Q: What does r²SCAN+rVV10 give for LiFeSiO₄ [#82]?
A: The ρ is 3.08 g/cm³, the energy relative to competing phases is 85 meV atom⁻¹ and the cohesive energy is 5.63 eV per atom.

Q: What does r²SCAN+rVV10 give for TiNF [#59]?
A: The ρ is 3.94 g/cm³, the energy relative to competing phases is 58 meV atom⁻¹ and the cohesive energy is 6.05 eV per atom.

Task: estimate the r²SCAN+rVV10 result for SrCoOSe [#160].
Answer: ρ 5.00 g/cm³, energy relative to competing phases 63 meV atom⁻¹ and cohesive energy 4.87 eV per atom

Q: What does r2SCAN give for GdYB₄C₄ [#83]?
A: The ρ is 5.43 g/cm³, the energy relative to competing phases is 2 meV atom⁻¹, the cohesive energy is 6.86 eV per atom and the density of states at the Fermi level is 0.18 per eV per atom.

Task: estimate the rev-vdW-DF2 result for paraelectric SbSI.
Answer: ρ 5.20 g/cm³ and energy relative to competing phases -33 meV atom⁻¹
When SbSI (Pnma) is measured, the density is 5.33 g/cm³ (308 K, X-ray).

Q: What does r2SCAN give for Ra4SrUO8 [P-1]?
A: The ρ is 7.97 g/cm³, the energy relative to competing phases is 15 meV atom⁻¹ and the cohesive energy is 5.61 eV per atom.

Q: What does r2SCAN give for TlAgSe [#194]?
A: The ρ is 8.18 g/cm³, the energy relative to competing phases is 5 meV atom⁻¹, the cohesive energy is 2.80 eV per atom and the density of states at the Fermi level is 0.00 per eV per atom.
Experimentally, TlAgSe (TiNiSi type, Pnma) has a density of 8.93 g/cm³ (X-ray diffraction).

Q: What does r2SCAN give for K₂AgCuF₆ [#127]?
A: The ρ is 4.16 g/cm³, the energy relative to competing phases is 16 meV atom⁻¹, the cohesive energy is 3.60 eV per atom and the density of states at the Fermi level is 0.16 per eV per atom.

Q: What does r2SCAN give for LaAgOSe [#129]?
A: The ρ is 7.07 g/cm³, the energy relative to competing phases is -46 meV atom⁻¹ and the cohesive energy is 5.26 eV per atom.

Task: estimate the r2SCAN result for CdMnSe₂ [#156].
Answer: ρ 5.01 g/cm³, energy relative to competing phases 12 meV atom⁻¹ and cohesive energy 3.18 eV per atom

Q: What does r²SCAN+rVV10 give for KMnFeP2 [Cmme]?
A: The ρ is 3.49 g/cm³ and the cohesive energy is 3.87 eV per atom.

Task: estimate the r²SCAN+U result for gamma-Fe₂SiO₄ [#227].
Answer: ρ 4.82 g/cm³ and energy relative to competing phases 16 meV atom⁻¹
When it is measured, the density is 4.85 g/cm³ (spinel).

Q: What does r2SCAN give for V₄C₃H₂ [#166]?
A: The ρ is 5.56 g/cm³, the energy relative to competing phases is 42 meV atom⁻¹, the cohesive energy is 5.64 eV per atom and the density of states at the Fermi level is 0.42 per eV per atom.

Q: What does r2SCAN give for Sr₄NiCo₂O₉ [#44]?
A: The ρ is 5.55 g/cm³, the energy relative to competing phases is 31 meV atom⁻¹ and the cohesive energy is 5.10 eV per atom.

Task: estimate the r²SCAN+rVV10 result for Li₃ZnInSi₂ [#160].
Answer: ρ 3.76 g/cm³, energy relative to competing phases 33 meV atom⁻¹ and cohesive energy 2.94 eV per atom

Q: What does r2SCAN give for Fr5Zr2Br2F11 [I4/mmm]?
A: The ρ is 4.93 g/cm³ and the energy relative to competing phases is 37 meV atom⁻¹.